Simulation summary

Calculations on Mg2Ag5Ga (No. 55) with r2SCAN yield a worst-axis resistivity scaling figure of merit ρ0 × λ of 11.8 ×10⁻¹⁶ Ω m².
Calculations on Y3Cu2Zn (No. 164) with r2SCAN yield a worst-axis resistivity scaling figure of merit ρ0 × λ of 16.6 ×10⁻¹⁶ Ω m².
Calculations on TaIr2Zn (No. 139) with r2SCAN yield a worst-axis resistivity scaling figure of merit ρ0 × λ of 42.7 ×10⁻¹⁶ Ω m².
Calculations on CuPdS6 (No. 2) with r2SCAN+rVV10 yield a worst-axis resistivity scaling figure of merit ρ0 × λ of 150 ×10⁻¹⁶ Ω m².
Calculations on Nd2Co2SiC (No. 71) with r2SCAN yield a worst-axis resistivity scaling figure of merit ρ0 × λ of 58.4 ×10⁻¹⁶ Ω m².
Calculations on La2Pd3Sn5 (No. 72) with r2SCAN yield a worst-axis resistivity scaling figure of merit ρ0 × λ of 44.7 ×10⁻¹⁶ Ω m².
Calculations on V2Rh5Ir (No. 38) with r2SCAN yield a worst-axis resistivity scaling figure of merit ρ0 × λ of 10.9 ×10⁻¹⁶ Ω m².
With r2SCAN, we obtain for Ba2Cu6P5 (No. 139) a worst-axis resistivity scaling figure of merit ρ0 × λ of 44.9 ×10⁻¹⁶ Ω m².
With r2SCAN, we obtain for ordered Ag2In2.5Ga0.5 (No. 12) a worst-axis resistivity scaling figure of merit ρ0 × λ of 13.9 ×10⁻¹⁶ Ω m².
Calculations on Ti4NbRu5 (No. 123) with r2SCAN yield a worst-axis resistivity scaling figure of merit ρ0 × λ of 30.5 ×10⁻¹⁶ Ω m².
With r2SCAN, we obtain for Ca5Pd (No. 62) a worst-axis resistivity scaling figure of merit ρ0 × λ of 32.1 ×10⁻¹⁶ Ω m².
Calculations on Co13Pt3 (P-6m2) with r2SCAN yield a worst-axis resistivity scaling figure of merit ρ0 × λ of 10.5 ×10⁻¹⁶ Ω m² and a spin polarization of the current of 75 %.
With r2SCAN, we obtain for Y3Ag4Zn2 (No. 12) a worst-axis resistivity scaling figure of merit ρ0 × λ of 20.1 ×10⁻¹⁶ Ω m².
Calculations on Ta8Ir (I4/mmm) with r2SCAN yield a worst-axis resistivity scaling figure of merit ρ0 × λ of 13.8 ×10⁻¹⁶ Ω m².
Calculations on YMn2Al (No. 26) with r2SCAN yield a worst-axis resistivity scaling figure of merit ρ0 × λ of 318 ×10⁻¹⁶ Ω m².
Calculations on HfCuZn (No. 71) with r2SCAN yield a worst-axis resistivity scaling figure of merit ρ0 × λ of 14.6 ×10⁻¹⁶ Ω m².